Computed values

When ordered Mo₀.₂₅W₀.₇₅ (space group Fm-3m, No. 225) (on the lattice of Nb3Mo) is calculated with DFT (PBE) (remark: doubtful), the average Fermi velocity is 4.724 10⁵ m/s. When Heusler AlFe₂Mn is calculated with DFT-LDA (remark: not the ground state), the average Fermi velocity is 1.103 10⁵ m/s and the largest on-site spin moment is 2.102 μ_B. When Hg (space group P6/mmm) (+1.6% uniaxial strain along [0001], other dimensions held) is calculated with WC, the average Fermi velocity is 9.941 10⁵ m/s. We ran DFT (PBEsol) on IrRu₃ (space group Pmm2, No. 25) (remark: doubtful) and found that its average Fermi velocity is 5.326 10⁵ m/s.